Relaxed structures from a DFT study of a Si dangling bond (backed by two Si and one O) near the interface of SiO2 on Si(001)

They can include metastable forms and reference structures, such as a clean host or a free molecule. Learned potentials proposed many of the starting structures, and made any amorphous part.

A reaction's end (H7O86Si166, charge +1), relaxed in r2SCAN:
259
Lattice="12.1738 0 0 0 12.1738 0 -0.3008 0.1299 29.8115" pbc="T T T"
O 0.972 8.326 0.001
O 5.978 6.069 0.102
Si 9.366 11.25 0.107
O 3.815 1.389 0.212
Si 2.467 8.949 0.403
Si 2.264 0.925 0.536
O 10.422 10.087 0.474
Si 4.489 5.552 0.635
Si 11.733 7.676 0.628
Si 7.12 10.566 0.624
Si 5.294 1.923 0.694
Si 11.912 3.91 0.728
Si 7.466 6.616 0.667
Si 9.565 3.284 0.888
O 9.886 0.301 1.014
Si 2.327 10.983 1.678
Si 3.524 7.34 1.822
Si 6.119 0.08 1.919
Si 1.12 2.436 1.946
Si 7.209 8.589 1.927
Si 10.912 9.431 1.918
Si 8.419 4.965 2.032
Si 12.106 5.868 1.982
Si 4.826 3.737 2.068
Si 9.667 1.395 2.215
Si 4.178 11.562 3.141
Si 5.331 8.01 3.237
Si 0.519 10.419 3.159
Si 2.923 3.143 3.312
Si 1.77 6.642 3.256
Si 9.044 9.094 3.326
Si 7.809 0.69 3.43
Si 11.586 1.785 3.447
Si 6.648 4.285 3.407
Si 10.251 5.556 3.385
Si 1.128 8.551 4.538
Si 3.549 1.221 4.557
Si 5.996 6.181 4.639
Si 4.756 9.806 4.623
Si 10.881 3.681 4.692
Si 2.369 4.92 4.721
Si 8.446 10.962 4.665
Si -0.045 12.111 4.719
Si 7.209 2.482 4.785
Si 9.654 7.345 4.758
Si 1.783 0.611 6.013
Si 5.335 1.835 6.016
Si 0.525 4.309 6.045
Si 4.205 5.532 6.037
Si 11.525 7.973 6.015
Si 2.934 9.16 5.966
Si 6.598 10.37 6.007
Si 10.264 11.558 6.042
Si 9.068 3.074 6.075
Si 7.801 6.739 6.058
Si 9.671 1.23 7.394
Si 1.148 2.456 7.365
Si 4.779 3.677 7.377
Si 8.431 4.905 7.409
Si -0.07 6.139 7.389
Si 3.57 7.36 7.373
Si 7.203 8.563 7.409
Si 10.881 9.758 7.414
Si 2.361 10.968 7.376
Si 5.988 12.196 7.374
Si 7.823 0.64 8.729
Si 11.497 1.861 8.737
Si 2.961 3.079 8.738
Si 10.271 5.524 8.745
Si 1.757 6.734 8.742
Si 4.175 11.574 8.743
Si 6.601 4.273 8.753
Si 5.386 7.944 8.771
Si 9.044 9.145 8.768
Si 0.533 10.396 8.752
Si -0.072 0.056 10.11
Si 3.571 1.245 10.091
Si 7.232 2.459 10.11
Si 10.899 3.694 10.101
Si 2.382 4.907 10.101
Si 5.988 6.094 10.127
Si 9.635 7.305 10.132
Si 1.123 8.554 10.092
Si 4.778 9.774 10.124
Si 8.431 10.997 10.095
Si 10.258 11.63 11.444
Si 1.748 0.666 11.475
Si 5.397 1.847 11.452
Si 9.06 3.107 11.461
Si 0.573 4.295 11.455
Si 4.174 5.497 11.517
Si 7.814 6.674 11.505
Si 11.479 7.922 11.453
Si 2.939 9.142 11.456
Si 6.611 10.396 11.464
Si 9.679 1.296 12.811
Si -0.031 6.104 12.812
Si 7.174 8.54 12.784
Si 10.811 9.765 12.752
Si 2.326 10.979 12.786
Si 6.003 12.222 12.835
Si 1.218 2.508 12.865
Si 4.816 3.643 12.854
Si 8.445 4.862 12.921
Si 3.536 7.346 12.856
Si 8.987 9.165 14.11
Si 0.473 10.276 14.094
Si 4.147 11.552 14.147
Si 7.839 0.764 14.175
Si 11.502 1.969 14.161
Si 10.358 5.505 14.183
Si 1.747 6.684 14.249
Si 5.373 7.968 14.178
Si 3.06 3.026 14.295
Si 6.584 4.226 14.291
Si 0.101 0.073 15.281
Si 9.714 7.385 15.441
Si 8.281 11.017 15.402
Si 5.978 6.158 15.511
Si 3.638 1.121 15.633
Si 2.513 4.895 15.623
Si 1.069 8.521 15.573
Si 4.753 9.767 15.562
Si 10.937 3.725 15.654
Si 7.162 2.397 15.769
H 11.037 0.121 16.329
Si 7.942 6.586 16.676
Si 1.851 0.132 16.833
Si 2.827 9.353 16.847
Si 6.392 10.916 16.802
Si 8.902 3.554 16.906
Si 11.273 8.418 16.869
Si 5.559 1.056 17.033
Si 0.691 4.342 16.951
Si 4.31 5.575 17.043
Si 9.953 11.292 16.965
O 8.3 5.061 17.152
O 10.833 9.973 17.18
O 2.323 10.83 17.344
O 0.393 5.806 17.602
H 4.794 4.347 17.744
O 7.854 7.624 17.931
O 1.224 0.799 18.173
O 1.04 3.382 18.226
O 3.057 8.424 18.186
O 6.92 10.158 18.176
H 9.77 12.056 18.22
O 9.262 3.095 18.436
O 11.325 7.855 18.399
Si 4.139 7.305 18.679
Si 7.031 8.673 18.838
Si 11.708 6.357 18.859
O 10.374 5.472 18.996
O 5.531 8.095 18.962
Si 1.572 2.105 19.06
Si 4.606 1.343 19.229
O 3.186 2.172 19.228
Si 9.68 4.15 19.613
O 4.329 12.011 19.805
O 5.607 2.145 20.212
O 0.428 6.35 20.179
O 3.717 6.722 20.152
O 7.837 8.818 20.223
O 8.396 4.631 20.433
O 0.784 1.965 20.462
O 10.781 3.428 20.509
H 2.133 11.01 20.587
O 6.069 5.721 20.796
O 10.581 0.879 21.128
O 7.992 1.471 21.067
H 2.423 7.962 21.127
O 8.72 11.149 21.121
Si 3.462 11.386 21.061
Si 11.536 2.197 21.204
Si 4.71 6.355 21.409
Si 6.551 2.034 21.527
Si 7.27 4.928 21.532
Si 8.123 9.706 21.552
Si 9.103 0.447 21.652
Si 0.542 6.948 21.678
O 4.204 10.092 21.682
O 1.722 8.043 21.782
O 6.733 3.522 22.133
O 11.319 7.657 22.052
O 3.353 0.357 22.2
O 5.077 7.703 22.206
O 4.004 5.241 22.333
O 6.718 9.838 22.324
O 9.197 9.04 22.532
O 5.866 1.072 22.644
O 0.775 5.672 22.643
Si 5.236 9.263 22.602
O 11.773 2.642 22.736
O 7.783 5.851 22.758
Si 4.338 1.136 23.216
O 3.902 2.685 23.168
O 9.963 4.567 23.199
Si 10.397 8.238 23.233
O 9.02 0.542 23.263
Si 3.873 4.229 23.593
Si 10.992 3.51 23.863
Si 8.955 5.651 23.861
O 9.746 7.034 24.107
Si 1.071 5.305 24.183
O 11.295 9.149 24.229
O 4.978 9.431 24.197
O 2.448 4.493 24.291
O 11.287 0.235 24.462
Si 9.839 0.933 24.596
O 4.243 0.447 24.682
O -0.1 4.326 24.743
O 5.041 4.507 24.685
O 10.086 2.521 24.759
O 1.138 6.668 25.029
O 1.692 11.994 24.96
O 4.804 7.048 25.127
O 8.377 5.111 25.259
Si 5.433 8.502 25.453
O 7.06 8.489 25.598
Si 0.216 12.159 25.606
Si 11.178 9.38 25.84
Si 3.081 12.274 25.761
O 9.045 0.439 25.888
Si 4.942 5.618 25.862
O 9.583 9.428 26.089
O -0.248 10.754 26.305
Si 1.115 7.376 26.481
O 2.259 8.521 26.502
O 0.309 1.322 26.561
O 11.86 8.136 26.641
Si 8.069 9.261 26.615
O 2.906 1.395 26.728
Si 7.745 5.07 26.74
O 3.309 11.003 26.727
O 3.668 5.256 26.766
O 6.276 5.743 26.754
O 7.446 10.744 26.817
O 4.818 8.969 26.88
O 7.456 3.547 27.177
Si 8.267 12.09 27.181
Si 3.322 9.477 27.254
Si 1.553 1.929 27.453
O 1.745 3.55 27.613
O 1.377 6.207 27.593
O 7.26 1.029 27.759
Si 2.47 5.007 27.811
O 8.733 5.868 27.753
O 8.17 8.466 28.017
Si 7.281 2.513 28.398
O 9.321 11.729 28.354
Si 8.74 7.146 28.784
O 3.022 9.383 28.845
O 1.268 1.211 28.881
H -0.158 4.282 29.133
O 5.89 2.616 29.239
H 6.029 10.479 29.195
O 8.558 2.792 29.345
O 3.156 5.154 29.276
O 10.27 7.417 29.32

A reaction's end (H7O86Si166, charge +1), relaxed in r2SCAN:
259
Lattice="12.1738 0 0 0 12.1738 0 -0.3008 0.1299 29.8115" pbc="T T T"
O 0.974 8.327 0.001
O 5.978 6.07 0.101
Si 9.365 11.249 0.107
O 3.815 1.388 0.213
Si 2.468 8.95 0.403
Si 2.264 0.924 0.536
O 10.421 10.086 0.474
Si 4.489 5.552 0.635
Si 11.735 7.676 0.627
Si 7.12 10.566 0.624
Si 5.294 1.922 0.695
Si 11.912 3.909 0.727
Si 7.467 6.617 0.666
Si 9.565 3.283 0.887
O 9.886 0.3 1.016
Si 2.327 10.983 1.679
Si 3.524 7.34 1.822
Si 6.118 0.079 1.92
Si 1.119 2.434 1.946
Si 7.208 8.589 1.927
Si 10.912 9.431 1.918
Si 8.418 4.965 2.03
Si 12.107 5.867 1.979
Si 4.826 3.736 2.068
Si 9.666 1.395 2.215
Si 4.178 11.561 3.143
Si 5.33 8.009 3.237
Si 0.518 10.418 3.159
Si 2.922 3.141 3.312
Si 1.77 6.64 3.256
Si 9.043 9.093 3.326
Si 7.808 0.69 3.43
Si 11.585 1.784 3.447
Si 6.648 4.285 3.406
Si 10.252 5.555 3.381
Si 1.127 8.549 4.538
Si 3.549 1.221 4.559
Si 5.995 6.179 4.638
Si 4.755 9.804 4.625
Si 10.878 3.68 4.689
Si 2.367 4.918 4.72
Si 8.444 10.962 4.665
Si -0.046 12.11 4.719
Si 7.207 2.483 4.785
Si 9.655 7.344 4.755
Si 1.782 0.61 6.014
Si 5.334 1.837 6.019
Si 0.521 4.308 6.043
Si 4.204 5.529 6.036
Si 11.524 7.971 6.015
Si 2.932 9.155 5.968
Si 6.597 10.369 6.007
Si 10.263 11.557 6.042
Si 9.066 3.074 6.075
Si 7.803 6.736 6.055
Si 9.67 1.229 7.393
Si 1.142 2.456 7.362
Si 4.779 3.679 7.381
Si 8.43 4.905 7.41
Si -0.073 6.136 7.389
Si 3.567 7.353 7.375
Si 7.205 8.56 7.405
Si 10.88 9.756 7.414
Si 2.359 10.965 7.377
Si 5.985 12.195 7.374
Si 7.822 0.639 8.727
Si 11.494 1.858 8.739
Si 2.953 3.081 8.733
Si 10.27 5.523 8.747
Si 1.753 6.725 8.747
Si 4.172 11.573 8.745
Si 6.603 4.278 8.759
Si 5.389 7.938 8.762
Si 9.043 9.143 8.767
Si 0.531 10.392 8.753
Si -0.074 0.054 10.111
Si 3.552 1.247 10.083
Si 7.231 2.458 10.109
Si 10.897 3.692 10.104
Si 2.372 4.898 10.111
Si 5.988 6.1 10.136
Si 9.637 7.306 10.135
Si 1.125 8.55 10.091
Si 4.783 9.762 10.112
Si 8.433 10.997 10.093
Si 5.378 1.858 11.432
Si 2.95 9.134 11.444
Si 10.256 11.626 11.446
Si 1.74 0.662 11.481
Si 9.059 3.105 11.461
Si 0.566 4.275 11.473
Si 4.17 5.495 11.519
Si 7.819 6.684 11.516
Si 11.482 7.92 11.457
Si 6.61 10.394 11.454
Si 9.682 1.294 12.814
Si -0.03 6.099 12.814
Si 7.186 8.56 12.803
Si 10.844 9.773 12.758
Si 2.333 10.962 12.765
Si 5.964 12.222 12.798
Si 1.183 2.481 12.897
Si 4.803 3.64 12.853
Si 8.439 4.859 12.92
Si 3.533 7.345 12.856
Si 7.79 0.79 14.116
Si 9.035 9.164 14.13
Si 0.51 10.299 14.089
Si 4.134 11.553 14.136
Si 11.48 1.92 14.221
Si 10.355 5.493 14.179
Si 5.373 7.968 14.179
Si 3.047 3.018 14.293
Si 6.573 4.225 14.288
Si 1.743 6.685 14.256
Si 8.144 11.017 15.3
Si -0.008 12.173 15.385
Si 5.969 6.157 15.511
Si 9.711 7.357 15.454
Si 3.623 1.116 15.63
Si 2.508 4.89 15.621
Si 1.052 8.53 15.568
Si 4.739 9.768 15.551
Si 10.925 3.72 15.659
Si 7.152 2.392 15.764
H 9.161 11.725 16.35
Si 7.928 6.575 16.681
Si 1.835 0.126 16.817
Si 2.813 9.348 16.845
Si 6.355 10.926 16.82
Si 8.896 3.549 16.908
Si 0.686 4.335 16.948
Si 11.252 8.406 16.878
Si 5.54 1.066 17.03
Si 4.302 5.572 17.044
Si 10.631 11.493 16.956
O 8.276 5.049 17.16
O 10.668 9.911 17.196
O 2.32 10.826 17.343
O 0.399 5.8 17.602
H 4.795 4.346 17.742
O 7.849 7.617 17.932
O 1.258 0.789 18.188
O 1.035 3.371 18.22
O 3.054 8.421 18.183
O 6.92 10.16 18.165
H 10.367 12.244 18.203
O 9.252 3.089 18.439
O 11.342 7.85 18.408
Si 4.141 7.306 18.678
Si 7.033 8.677 18.832
Si 11.713 6.346 18.861
O 10.375 5.465 18.985
O 5.529 8.103 18.955
Si 1.582 2.106 19.064
Si 4.605 1.354 19.233
O 3.193 2.195 19.242
Si 9.679 4.147 19.611
O 4.327 12.021 19.805
O 5.619 2.148 20.21
O 0.427 6.331 20.185
O 3.722 6.726 20.153
O 7.833 8.825 20.218
O 8.401 4.635 20.436
O 0.788 1.968 20.464
O 10.782 3.426 20.505
H 2.136 11.011 20.591
O 6.073 5.724 20.796
O 10.588 0.879 21.131
O 8.001 1.477 21.071
H 2.425 7.955 21.124
O 8.722 11.152 21.12
Si 3.465 11.391 21.062
Si 11.54 2.2 21.204
Si 4.714 6.359 21.41
Si 6.557 2.037 21.529
Si 7.274 4.931 21.533
Si 8.126 9.709 21.548
Si 9.108 0.448 21.653
Si 0.544 6.941 21.678
O 4.213 10.098 21.68
O 1.72 8.041 21.773
O 6.736 3.525 22.134
O 11.321 7.649 22.055
O 3.356 0.361 22.202
O 5.08 7.708 22.205
O 4.008 5.246 22.336
O 6.725 9.839 22.328
O 9.204 9.04 22.523
O 5.87 1.074 22.643
O 0.783 5.669 22.646
Si 5.241 9.267 22.601
O 11.776 2.648 22.736
O 7.785 5.855 22.76
Si 4.343 1.139 23.217
O 3.909 2.688 23.167
O 9.968 4.573 23.201
Si 10.399 8.239 23.231
O 9.023 0.542 23.265
Si 3.879 4.232 23.595
Si 10.995 3.514 23.865
Si 8.957 5.655 23.863
O 9.745 7.039 24.11
Si 1.076 5.304 24.187
O 11.298 9.151 24.226
O 4.98 9.435 24.197
O 2.454 4.492 24.296
O 11.293 0.239 24.459
Si 9.843 0.935 24.596
O 4.248 0.451 24.684
O -0.096 4.327 24.746
O 5.046 4.51 24.687
O 10.088 2.524 24.757
O 1.143 6.668 25.03
O 1.697 11.996 24.959
O 4.806 7.052 25.127
O 8.379 5.112 25.26
Si 5.435 8.505 25.453
O 7.062 8.491 25.596
Si 0.22 12.161 25.604
Si 11.181 9.382 25.837
Si 3.086 12.277 25.761
O 9.052 0.441 25.89
Si 4.945 5.622 25.863
O 9.586 9.43 26.087
O -0.244 10.756 26.301
Si 1.118 7.379 26.481
O 2.262 8.524 26.502
O 0.312 1.324 26.559
O 11.863 8.138 26.638
Si 8.072 9.262 26.613
O 2.909 1.397 26.728
Si 7.746 5.072 26.741
O 3.312 11.006 26.728
O 3.671 5.259 26.767
O 6.279 5.748 26.754
O 7.449 10.746 26.814
O 4.821 8.972 26.88
O 7.454 3.549 27.178
Si 8.27 12.091 27.18
Si 3.325 9.48 27.254
Si 1.556 1.931 27.452
O 1.747 3.552 27.612
O 1.379 6.21 27.593
O 7.261 1.031 27.755
Si 2.473 5.009 27.811
O 8.735 5.869 27.754
O 8.173 8.467 28.015
Si 7.281 2.513 28.397
O 9.321 11.73 28.355
Si 8.742 7.148 28.783
O 3.024 9.384 28.845
O 1.269 1.213 28.88
H -0.158 4.278 29.131
O 5.89 2.614 29.24
H 6.029 10.479 29.195
O 8.559 2.791 29.343
O 3.157 5.154 29.276
O 10.271 7.418 29.319

A reaction's end (H7O86Si166, charge +1), relaxed in r2SCAN:
259
Lattice="12.1738 0 0 0 12.1738 0 -0.3008 0.1299 29.8115" pbc="T T T"
O 5.976 6.066 0.098
Si 9.361 11.243 0.104
O 3.808 1.382 0.209
Si 2.468 8.947 0.399
Si 2.258 0.918 0.531
O 10.416 10.078 0.467
Si 4.488 5.547 0.632
Si 11.736 7.673 0.624
Si 7.115 10.56 0.62
Si 5.287 1.915 0.694
Si 11.906 3.904 0.719
Si 7.462 6.614 0.669
Si 9.559 3.276 0.882
O 9.884 0.291 1.015
Si 2.322 10.978 1.674
Si 3.521 7.335 1.817
Si 6.113 0.072 1.916
Si 1.111 2.429 1.938
Si 7.202 8.586 1.926
Si 10.908 9.426 1.913
Si 8.413 4.957 2.026
Si 12.104 5.862 1.973
Si 4.82 3.731 2.064
Si 9.661 1.389 2.211
Si 4.172 11.555 3.137
Si 1.765 6.635 3.249
Si 5.325 8.005 3.233
Si 0.513 10.414 3.153
Si 2.915 3.135 3.303
Si 9.04 9.088 3.321
Si 7.802 0.684 3.425
Si 11.58 1.779 3.441
Si 6.642 4.278 3.402
Si 10.247 5.55 3.374
Si 1.121 8.544 4.53
Si 3.541 1.215 4.55
Si 5.99 6.174 4.631
Si 4.748 9.799 4.62
Si 10.872 3.675 4.683
Si 2.36 4.91 4.711
Si 9.649 7.337 4.748
Si 8.439 10.956 4.66
Si 12.121 12.105 4.712
Si 7.201 2.476 4.78
Si 1.775 0.605 6.005
Si 5.326 1.828 6.01
Si 0.515 4.302 6.035
Si 4.197 5.521 6.024
Si 7.798 6.731 6.048
Si 11.519 7.967 6.007
Si 2.924 9.151 5.961
Si 6.591 10.363 6.001
Si 10.257 11.552 6.037
Si 9.06 3.068 6.068
Si 9.663 1.224 7.387
Si 1.135 2.45 7.354
Si 4.769 3.671 7.368
Si 8.423 4.898 7.402
Si 12.095 6.131 7.378
Si 3.558 7.344 7.361
Si 7.199 8.553 7.398
Si 10.874 9.75 7.407
Si 2.351 10.961 7.368
Si 5.979 12.188 7.367
Si 7.815 0.632 8.721
Si 11.488 1.853 8.732
Si 2.946 3.075 8.723
Si 6.592 4.267 8.744
Si 10.263 5.52 8.736
Si 1.746 6.721 8.735
Si 5.379 7.926 8.747
Si 0.525 10.39 8.746
Si 4.164 11.566 8.735
Si 9.037 9.138 8.76
Si -0.083 0.05 10.106
Si 3.549 1.243 10.073
Si 7.222 2.453 10.099
Si 10.893 3.692 10.091
Si 2.363 4.893 10.099
Si 5.978 6.085 10.12
Si 9.632 7.3 10.127
Si 1.117 8.544 10.079
Si 4.768 9.747 10.094
Si 8.427 10.991 10.087
Si 5.377 1.84 11.428
Si 9.054 3.1 11.445
Si 11.474 7.929 11.446
Si 2.939 9.127 11.434
Si 6.596 10.364 11.429
Si 10.25 11.619 11.445
Si 1.739 0.656 11.47
Si 0.558 4.277 11.462
Si 4.159 5.492 11.508
Si 7.805 6.675 11.497
Si 9.665 1.3 12.802
Si 4.786 3.629 12.838
Si -0.026 6.111 12.798
Si 7.179 8.538 12.784
Si 10.823 9.765 12.764
Si 2.315 10.951 12.755
Si 5.945 12.182 12.774
Si 1.18 2.483 12.879
Si 8.451 4.859 12.902
Si 3.524 7.34 12.851
Si 7.789 0.68 14.081
Si 8.982 9.192 14.113
Si 0.49 10.324 14.085
Si 4.118 11.53 14.123
Si 11.492 1.877 14.197
Si 10.352 5.545 14.165
Si 5.365 7.972 14.165
Si 3.035 3.014 14.292
Si 6.564 4.268 14.258
Si 1.733 6.7 14.259
Si 9.727 7.416 15.45
Si 8.348 11.059 15.426
Si -0.111 12.145 15.427
Si 5.975 6.174 15.515
Si 3.551 1.082 15.61
Si 6.879 2.278 15.564
Si 11.044 3.758 15.572
Si 2.534 4.907 15.616
Si 1.049 8.556 15.562
Si 4.756 9.768 15.554
H 8.217 2.562 16.457
Si 7.95 6.609 16.659
Si 10.254 11.452 16.715
Si 1.752 0.1 16.831
Si 2.821 9.354 16.841
Si 6.431 10.897 16.773
Si 11.259 8.489 16.898
Si 5.476 0.983 17.019
Si 9.209 3.725 17.005
Si 0.736 4.357 16.963
O 8.313 5.053 17.118
Si 4.319 5.579 17.051
O 10.701 9.973 17.255
O 2.314 10.825 17.346
O 0.393 5.799 17.627
H 4.808 4.344 17.737
H 10.001 0.174 17.876
O 7.851 7.604 17.943
O 1.252 0.782 18.221
O 1.029 3.365 18.223
O 3.065 8.423 18.181
O 6.908 10.149 18.164
O 11.397 7.9 18.414
O 9.434 3.195 18.508
Si 4.148 7.312 18.685
Si 7.041 8.678 18.838
Si 11.766 6.413 18.891
O 5.542 8.093 18.976
Si 1.579 2.105 19.076
O 10.403 5.576 19.101
Si 4.591 1.354 19.23
O 3.192 2.209 19.242
Si 9.764 4.237 19.733
O 4.314 12.026 19.808
O 5.624 2.148 20.185
O 0.52 6.405 20.188
O 3.729 6.721 20.155
O 7.851 8.838 20.217
O 0.807 1.993 20.49
O 8.421 4.641 20.484
O 10.864 3.523 20.625
H 2.135 10.989 20.594
O 6.084 5.723 20.815
O 10.588 0.939 21.131
O 7.993 1.47 21.052
O 8.76 11.159 21.15
Si 3.459 11.387 21.066
H 2.432 8.053 21.191
Si 11.575 2.227 21.256
Si 4.718 6.363 21.414
Si 6.551 2.027 21.512
Si 7.271 4.926 21.565
Si 8.145 9.716 21.551
Si 9.119 0.472 21.653
Si 0.583 6.957 21.709
O 4.221 10.104 21.685
O 1.766 8.041 21.885
O 6.728 3.51 22.133
O 11.342 7.648 22.057
O 3.337 0.361 22.201
O 5.093 7.714 22.203
O 4.013 5.251 22.341
O 6.738 9.85 22.323
O 9.208 9.02 22.524
O 5.856 1.06 22.618
Si 5.256 9.273 22.601
O 0.782 5.658 22.651
O 11.811 2.622 22.802
O 7.784 5.834 22.799
Si 4.335 1.136 23.208
O 3.913 2.688 23.161
O 9.977 4.547 23.229
Si 10.41 8.23 23.232
O 9.028 0.597 23.263
Si 3.884 4.231 23.595
Si 11.014 3.505 23.91
Si 8.972 5.64 23.886
O 9.766 7.024 24.109
Si 1.086 5.306 24.194
O 11.301 9.148 24.229
O 4.994 9.435 24.196
O 2.46 4.487 24.299
O 11.282 0.22 24.466
Si 9.844 0.939 24.609
O 4.245 0.448 24.675
O 5.053 4.506 24.686
O 10.113 2.52 24.813
O -0.086 4.343 24.778
O 1.162 6.679 25.023
O 1.695 11.988 24.957
O 4.808 7.048 25.126
O 8.402 5.105 25.286
Si 5.441 8.5 25.451
O 7.068 8.48 25.594
Si 0.219 12.152 25.605
Si 11.184 9.376 25.84
Si 3.085 12.272 25.755
O 9.034 0.428 25.883
Si 4.95 5.619 25.862
O 9.589 9.423 26.091
O -0.24 10.747 26.307
Si 1.125 7.378 26.479
O 2.265 8.526 26.506
O 0.312 1.319 26.553
O 11.866 8.129 26.637
Si 8.074 9.252 26.614
O 2.909 1.394 26.721
O 3.319 11.004 26.723
Si 7.747 5.063 26.756
O 3.677 5.252 26.766
O 6.285 5.747 26.753
O 7.445 10.732 26.818
O 4.826 8.969 26.878
O 7.442 3.539 27.18
Si 8.26 12.081 27.18
Si 3.332 9.479 27.254
Si 1.555 1.926 27.447
O 1.748 3.546 27.607
O 1.384 6.204 27.585
O 7.249 1.02 27.754
Si 2.475 5.003 27.807
O 8.732 5.85 27.778
O 8.172 8.453 28.014
Si 7.272 2.501 28.397
O 9.316 11.727 28.353
Si 8.741 7.141 28.792
O 3.03 9.386 28.845
O 1.267 1.206 28.873
H -0.164 4.273 29.122
O 5.882 2.606 29.239
H 6.025 10.472 29.191
O 8.552 2.777 29.34
O 3.155 5.149 29.273
O 10.272 7.414 29.316
O 0.674 8.452 29.806
